Task: estimate the rev-vdW-DF2 result for the (11-20) surface of intermetallic SrCaAu2Ga2 in P-3m1, no. 164 (t_film = 6.8 Å) (remark: doubtful: it includes the strain energy of another functional's geometry).
Answer: surface energy 1.08 J/m2